Simulation summary

Formula & Symmetry & System & Functional & Remark & Result \\
\hline
ditantalum carbide & #164 & Be diffusion via vacancies, on the Ta sublattice, in a pair with one Ta vacancy & optB86b-vdW on r2SCAN geometries & not checked against measurements & binding energy of the solute–vacancy pair (positive values mean binding) 0.97 eV \\
uncovered (110) face of tantalum & - & C atom (in CO; bonded to O, and to 4 Ta of the surface) of the adsorbed product of the step Mo(CO)6 → Mo(CO)5* + CO*, surface coverage 0.81 nm⁻² & r2SCAN on r2SCAN+rVV10 geometries & the product may have lower forms & ground-state partial charge on C from Bader analysis -0.45 e; Bader charge on C in the core-hole state, including the charge of the hole -0.85 e; adsorbate's uptake of Bader electrons in response to core ionisation (overstates the charge transfer) 1.00 \\
Cl-passivated Ge(100)-(2×1), one Cl per dimer atom, with 3.1 O per nm² adsorbed & - & reaction 1/2 O2(g) → O(surface), simulation cell with a 1.28 nm² cross-section parallel to the surface & r2SCAN+rVV10 & this method missed its lab check on metals; a rebuilt layer, which a real surface needn't reach & mean energy change of the reaction on going from zero to this coverage -2.48 eV; incremental reaction energy, averaged from 1.6 per nm² up to this coverage -2.35 eV \\
amorphous Hf2Si2O5N2 & - & reaction Si-O + H2 → Si-H + H-O of one molecule with one Si-O bond, at one 1.66 Å bond picked as typical, with the attacked Si bonded to 2 O and 2 N, and the leaving O to 1 Si and 2 Hf at angles of 92° and 97° to the bond & PBE0-D3(BJ) on r2SCAN+rVV10 geometries & not checked against measurements; a learned potential made the glass; the search is unsure in glasses with a metal & ΔE(free molecule + empty glass → pre-reaction complex) 0.84 eV \\
gaseous PtO2 & - & name: platinum dioxide & binary-encounter-Bethe (BEB) theory on G0W0 levels//ωB97X-D3(BJ) & not checked against measurements & total ionisation cross section σ_ion for 100 eV electrons 8.05 Å²; total ionisation cross section σ_ion for 200 eV electrons 6.91 Å²; total ionisation cross section σ_ion for 500 eV electrons 4.34 Å²; total ionisation cross section σ_ion for 1000 eV electrons 2.71 Å² \\
Si(111), with one Cl on each top Si atom & - & C atom (in C4H10AlO; bonded to 3 H and C; one of 2 alike) of reacted AlMe2(OiPr) (split into C4H10AlClO (with Cl from the slab, with no bond to the surface) and CH3 (on Si)), coverage 0.87 per nm² & PBEsol ΔSCF on r2SCAN+rVV10 geometries & its lab check passed, but had no case like this; other products may be lower & EB(C 1s) (adsorbate-free surface E_vac = 0, calibrated to one experimental line) 289.57 eV \\
quartz-type germanium oxide & - & Ge-site Ti, charge +1, spin 1/2, about C1 symmetry, nucleus: Ge with 4 O at 1.73 to 1.76 Å, 4.36 Å from the atom with the most spin & PBEsol on HSE06 geometries & a lower, rearranged state exists & ⁷³Ge quadrupolar coupling constant -13.6 MHz; local spin population from Voronoi analysis -0.001 electrons \\
strontium and tungsten co-doped ZrO2, antipolar orthorhombic phase (Pbca), at 6.25% and 6.25% of cation sites, respectively & - & relaxed lattice parameters and positions (zero stress), one Zr28Sr2W2O64 SQS, no configurational averaging & DFT-PBEsol & not checked against measurements & min(apc, bpc, cpc) 5.052 Å; pseudocubic lattice parameter bpc, with apc ≤ bpc ≤ cpc 5.100 Å; pseudocubic long-axis length 5.254 Å \\
gas-phase dissociation Co(CO)2(NO)(SMe2)⁻ (in loosely held pieces) → Co(CO)(NO)(SMe2)⁻ + CO & - & - & ωB97M-V//ωB97X-D3(BJ) & not checked against measurements; spin-contaminated & dissociation energy D_0 1.35 eV \\
gaseous Al(MeCp)Me2 & - & name: dimethyl(methylcyclopentadienyl)aluminium & CCSD(T)//ωB97X-D3(BJ) & not checked against measurements; the ion is at best metastable & AEA with rearrangement upon electron attachment 0.05 eV; vertical electron detachment energy of the rearranged anion 1.09 eV \\
H3PO4-promoted Si–N hydrolysis of the silicon nitride model cluster Si(OH)3-NHSiF3 in water & - & plus 3 explicit H2O, etchant conc. 1 M, proceeding associatively & ωB97M-V/C-PCM//B3LYP-D4 & this method missed its lab check & Gibbs free energy of association of the separated reactants into the reactant complex at 25 °C 12.3 kJ/mol; free energy of TS1 (Si–O formation with H transfer) relative to the isolated reactants at 25 °C 83.9 kJ/mol; ΔG of the first intermediate (adduct) vs. separated reactants at 25 °C 65.4 kJ/mol; relative Gibbs energy of the adduct INT2 (25 °C, separated reactants as zero) 45.5 kJ/mol; relative Gibbs energy of the post-reaction complex (25 °C, separated reactants as zero) -3.2 kJ/mol \\
SiH2Cl2 adsorbed at 5.7 Cl nm⁻² precoverage on the Ni-terminated δ-Ni2Si(100) surface (axes b<a<c) & - & 1.05 nm² of surface per periodic cell & RPBE//rev-vdW-DF2 & the same calculation in rev-vdW-DF2 missed its lab check on clean surfaces; the layer rearranges into a higher form than its reference, and a lower one may exist & binding energy to the surface (negative if bound) -0.08 eV \\
Ta5N6 & #193 & N-site Co & DFT (r2SCAN) & not checked against measurements; the ideal crystal is unstable in this method & dissolution energy of Co with bulk Co and N2 as reference states 3.61 eV \\
non-crystalline In–Ga–Zn oxide with [In]:[Ga]:[Zn] = 1:4:1 & - & In atom (neighbours O at 2.03, 2.09, 2.14, 2.24 and 2.46 Å; nearest metal Ga at 3.19 Å; 2.17 Å from the defect) at an O vacancy with one H 2.3 Å away (charge 0; as H on metal; the missing O was bonded to 1 In and 2 Ga; the metals nearest to the vacant site are Ga at 1.7 Å, Ga at 2.0 Å, In at 2.2 Å, Zn at 3.1 Å and Ga at 3.2 Å) & HSE06 on r2SCAN geometries & a learned potential made the glass; this form is never the stable one in HSE06 & s-projected atomic spin population (PAW sphere) 0.008 electrons; p contribution to the atom's net spin in its projector augmented-wave (PAW) sphere 0.005 electrons; d-orbital spin population in the atom's PAW sphere 0.003 electrons \\
AlAs & F-43m & Zn on Al's site at the Al core of the 30° Shockley partial, Burgers vector 1/6⟨112⟩, line along ⟨110⟩, glide plane (111), core structure: glide set, with its core atoms paired along the line, one defect per 16.1 Å of line & DFT (r2SCAN) & this method missed its lab check in Si & dislocation binding energy of the defect with charge 0, positive if attractive 1.01 eV \\
elementary step RuOF4* → RuOF3* + F* on F-covered Ru(0001) with 11.8 preadsorbed F atoms per nm² & - & 1.02 nm² of surface per periodic cell & RPBE//rev-vdW-DF2 & - & saddle-point energy with respect to the gaseous reactant 3.53 eV \\
gaseous Mg(NH2)(NHtBu) & - & name: amido(tert-butylamido)magnesium & G0W0@ωB97X-D3(BJ)//ωB97X-D3(BJ) & not checked against measurements & IE of occupied level 8, numbered from the top with degenerate levels merged 13.7 eV; IE of occupied level 9, numbered from the top with degenerate levels merged 14.1 eV; IE of occupied level 10, numbered from the top with degenerate levels merged 15.1 eV; IE of occupied level 11, numbered from the top with degenerate levels merged 15.2 eV; IE of occupied level 12, numbered from the top with degenerate levels merged 15.9 eV; IE of occupied level 13, numbered from the top with degenerate levels merged 18.0 eV \\
β-ZrF4(-111) surface & - & ligand transfer F* + In(CH3)3 → CH3* + InF(CH3)2, which hands CH3 to a top Zr atom (originally bonded to 6 F), simulation cell with a 1.80 nm² cross-section parallel to the surface & RPBE//r2SCAN+rVV10 & r2SCAN+rVV10 missed its lab check on barriers; a higher saddle may lie on the way; a ligand has nearly transferred in the adsorbed state; a lower path may exist; the barrier may be largely the molecule's release from another site; the saddle may be that of another motion & energy barrier from the adsorbed state 0.16 eV \\
HfO2 in the tetragonal P42/nmc phase with 3.12% silicon and 3.12% titanium substitution on the cation sublattice & - & relaxed lattice parameters and positions (zero stress), one Hf30SiTiO64 SQS, no configurational averaging & r2SCAN+rVV10 & the tetragonal cell is distorted, and is tetragonal only on average & average bond length of Ti 1.919 Å \\
bare Cu(111) & - & C atom (bonded to 3 H and C; one of 2 alike) of intact adsorbed SiH3(NEt2), coverage 1.14 per nm² & r2SCAN+rVV10 & - & min. C-H bond distance 1.09 Å; maximum C–H bond length 1.10 Å; bond length d(C-C) 1.52 Å; height relative to the topmost heavy atom of the surface before adsorption 3.2 Å \\
zinc monoxide & - & vacant O site neighboring Zn-site In, N↑ − N↓ equivalent to 1 μB at q = +2 and 0 μB at q = +1 & DD-r2SCAN & one charge is never the lowest (negative U); the pair isn't bound at some charges; such values missed their lab check & vertical emission energy for radiative electron capture at charge state +2 1.29 eV; E_abs for electron photoemission to the conduction band from q = +1 (vertical) 3.24 eV; vertical PL energy, valence band hole captured by the defect at q = +1 0.11 eV; E_opt (vertical), hole photoionization to the valence band from charge +2 2.06 eV \\
non-crystalline In–Ga–Zn oxide with [In]:[Ga]:[Zn] = 1:1:4 & - & O atom (bonded to 1 In and 4 Zn; to 1 In and 3 Zn without the defect; 3.00 Å from the defect) at interstitial H (charge -1; as H on metal; nearest metals Zn at 1.8 Å, Ga at 1.8 Å, Zn at 2.2 Å, Zn at 2.5 Å and Zn at 2.7 Å) & DFT (r2SCAN) & not checked against measurements; a learned potential made the glass; usually not the lowest form at this charge; without the cell's charged background, about 0.2 eV higher per unit of positive charge; with the core hole its sign may differ & ΔEB(O 1s, initial state) with respect to the pristine-film O average -0.22 eV; change in the atom's initial-state O 1s binding energy on introducing the defect -0.08 eV \\
amorphous SrTiO3 & - & reaction Ti-O + NH3 → Ti-NH2 + H-O of one molecule with one Ti-O bond, at one 1.83 Å bond picked as typical, with the attacked Ti bonded to 5 O, and the leaving O to 2 Ti and 2 Sr at angles of 90°, 94° and 129° to the bond, at the transition state & r2SCAN+rVV10 & a learned potential made the glass; other bonds change too; the attacked bond doesn't fully break & imaginary vibrational frequency with the remaining glass atoms frozen 825 cm^-1; Ti···O separation of the attacked centre and the leaving atom 2.13 Å; r(Ti_attacked–N_molecule) 2.15 Å; distance between the attacking molecule's nitrogen and the transferring hydrogen 1.28 Å; leaving O–transferred H separation 1.20 Å \\
Cl on O's site in amorphous InGaZnO4 (cooled at 3 K/ps) & - & mean over sites & DD-PBE0 + transition-state theory with r2SCAN prefactors & a learned potential made the glass; not checked against measurements; a lower hop is often missed; one hop doesn't show how mobile it is & log10 of the lowest-barrier hop rate per second, charge +1, Cl moving to another site, at 100 °C -16.3; log10 of the lowest-barrier hop rate per second, charge +1, Cl moving to another site, at 250 °C -7.9; log10 of the lowest-barrier hop rate per second, charge +1, Cl moving to another site, at 400 °C -3.2 \\
gas-phase ligand-exchange reaction In(CH3)3 + SiF4 → In(CH3)2F + SiF3CH3 & - & - & ωB97X-D3(BJ) & - & entropy of reaction at 298 K and 1 bar 5.4 J/(mol K); ΣZPE(products) − ΣZPE(reactants) 2.9 kJ/mol \\
amorphous In-Ga-Zn oxide (In:Ga:Zn = 3:1:1) & - & O atom (bonded to 2 In, 1 Ga and 1 Zn at 1.97 to 2.35 Å), defect-free, quenched sample 6 & HSE06 on r2SCAN geometries & such values missed their lab check; a learned potential made the glass & ¹⁷O NMR quadrupolar coupling parameter C_Q -4.31 MHz \\
vitreous Si4O5N2 & - & reaction Si-N + HCl → Si-Cl + H-N of one molecule with one Si-N bond, 3 typical bonds, averaged & rev-vdW-DF2 on r2SCAN+rVV10 geometries & the same calculation in r2SCAN+rVV10 missed its lab check on reaction energies; a learned potential made the glass; many such bonds gave no path; at some sites the attacked bond doesn't fully break & net reaction energy E_rxn (reference: molecule in vacuum and empty glass matrix, negative values favorable) 0.90 eV \\
gaseous Te(NH2)(NHtBu) & - & name: amido(tert-butylamido)tellurium & binary-encounter-Bethe (BEB) theory on Hartree-Fock orbitals with an ωB97M-V threshold & this method missed its lab check & maximum total electron ionization cross section σ_max 20.0 Å² \\
SiCl4(ads) → SiCl3(ads) + Cl(ads) on Si-terminated NbSi2(10-12), CH3O-precovered at 3.9 nm⁻² & - & 1.53 nm² of surface per periodic cell & harmonic transition-state theory on optB88-vdW//rev-vdW-DF2 & the same calculation in rev-vdW-DF2 missed its lab check on clean surfaces' barriers; may be too fast, as any rise to the separated fragments isn't counted & log10(kf/s⁻¹) at 200 °C 7.9; log10(kf/s⁻¹) at 300 °C 8.7; log10(kf/s⁻¹) at 400 °C 9.2; log10(reaction probability per collision from the gas) at 300 °C, site blocking by the layer ignored -2.6 \\
non-crystalline In–Ga–Zn oxide with [In]:[Ga]:[Zn] = 1:2:1 & - & O atom (bonded to 1 In, 2 Ga and 1 Zn; 3.78 Å from the defect) at an O vacancy (charge 0; the missing O was bonded to 1 In, 1 Ga and 1 Zn; nearest metals Ga at 1.7 Å, In at 1.8 Å, Zn at 1.9 Å, Ga at 3.7 Å and In at 4.0 Å) & DFT (r2SCAN) & not checked against measurements; a learned potential made the glass; with the core hole its sign may differ & ΔEB(O 1s, initial state) with respect to the pristine-film O average -0.40 eV; change in the atom's initial-state O 1s binding energy on introducing the defect -0.07 eV \\
amorphous-phase In2O3 & - & O atom (bonded to 4 In; 2.31 Å from the defect) at interstitial H (charge +1; as a hydroxyl; nearest metals In at 2.4 Å, In at 2.4 Å, In at 2.5 Å, In at 2.7 Å and In at 3.5 Å) & HSE06 on r2SCAN geometries & such values missed their lab check; a learned potential made the glass; the structure isn't a minimum in HSE06; the sign means little, as η is near 1 & ¹⁷O NMR quadrupolar coupling parameter C_Q -2.01 MHz \\
near-interface V_Ga-H defect in an Al2SiO5/GaN(0001) stack & - & d = 3.5 Å into GaN, interface 1: Ga-polar GaN(0001)/Al2SiO5 & hybrid DFT (HSE06) & one site in one model; a broken-symmetry spin state & integrated spin density in charge state +1 1 μB; shortest interatomic distance from the H atom to a bonded neighbour, N, charge state +1 1.019 Å; IAO partial charge on H (charge state +1) 0.29 e; largest Hirshfeld atomic magnetic moment, on N, in charge state +1 0.78 μB \\